According to DFT (PBEsol), MnPt2(CN)4 [P-1] has a largest atomic magnetic moment of 2.86 μ_B, a volume magnetization μ0M of 0.00 T, an absolute value of the spin polarization at EF of 0.0 % and an E(lowest non-FM order) − E(FM) of -15 meV per magnetic atom.